DFT results

orthorhombic VCu2CsS4 in P2221, No. 17
functional: r2SCAN+rVV10
compression modulus: 27 GPa

hexagonal GaFe3Te2 in P63/mmc, No. 194
functional: DFT-r2SCAN
compression modulus: 33 GPa

Ir2As3Te in P21
functional: DFT-r2SCAN
compression modulus: 158 GPa

RuIrF6 in R-3
functional: DFT-r2SCAN
compression modulus: 60 GPa

monoclinic Ba6Ge2O in P21/c, No. 14
functional: DFT-r2SCAN
compression modulus: 23 GPa

rhombohedral Ti9Ni7O24 in R3, No. 146
functional: DFT-r2SCAN
compression modulus: 203 GPa

cubic Ni3Ca2O8 in P4332, No. 212
functional: r2SCAN+U+rVV10
compression modulus: 126 GPa

cubic CaO in Fm-3m, No. 225
functional: DFT-r2SCAN
compression modulus: 105 GPa
measured: CaO (halite, Fm-3m): bulk modulus = 111 GPa (static compression)

hexagonal Ir2Ge3 in P63/mmc, No. 194
functional: DFT-r2SCAN
compression modulus: 176 GPa

GdAs31Te16Se32 in Cm
functional: r2SCAN+rVV10
compression modulus: 26 GPa

Ta6Au5C4 in P63/mmc
functional: DFT-r2SCAN
compression modulus: 216 GPa

CuTi3S6 in P-31m
functional: DFT-r2SCAN
compression modulus: 71 GPa

L12 Ni3Ge
functional: DFT-r2SCAN
compression modulus: 215 GPa

rhombohedral WZr7B16 in R-3m, No. 166
functional: DFT-r2SCAN
compression modulus: 252 GPa

monoclinic Mg4Ca5N6 in C2/m, No. 12
functional: DFT-r2SCAN
compression modulus: 96 GPa

monoclinic Fe2LuO5 in P21/c, No. 14
functional: r2SCAN+U
compression modulus: 169 GPa

orthorhombic AlInO3 in Pnma, No. 62
functional: DFT-r2SCAN
compression modulus: 164 GPa

Na8Ta9N18 in C2/m
functional: DFT-r2SCAN
compression modulus: 125 GPa

Ga2Si5O13 in C2/c
functional: r2SCAN+rVV10
compression modulus: 297 GPa

rhombohedral Dy2O3 in R-3m, No. 166
functional: DFT-r2SCAN
compression modulus: 152 GPa
measured: Dy2O3 (Mn2O3 type, Ia-3): bulk modulus = 149.51 GPa (polycrystal, 298 K, isothermal, resonance)

tetragonal SnNi2Sc5 in I4/mcm, No. 140
functional: DFT-r2SCAN
compression modulus: 75 GPa

monoclinic Na2SrGeSb2P6O24 in C2/c, No. 15
functional: DFT-r2SCAN
compression modulus: 50 GPa

orthorhombic Al8ZnHf2Mg in Pmmm, No. 47
functional: DFT-r2SCAN
compression modulus: 100 GPa

orthorhombic In2Ni3Sb in Immm, No. 71
functional: DFT (LDA)
compression modulus: 137 GPa